Calculated properties

According to HSE06-D3(BJ)//r2SCAN+rVV10, the ligand transfer Cl* + HCOOH → HCOO* + HCl, which hands HCOO to a top Ga atom (originally bonded to 3 N and 2 Cl) on GaN (0001) slab carrying 0.75 Cl per top Ga (1.05 nm² cell) (remark: not checked against measurements; includes a rearrangement after desorption; other bonds change too; the polar slab has an unscreened field; the product has a lower form) has an energy change on desorption of the gaseous product of 0.05 eV.